First-principles data

According to PET-OMat-S (machine-learned potential), Al8N2P4SbAs [Amm2, no. 38] (-0.75% [001] uniaxial strain) has a volume per atom of 19 Å³/atom.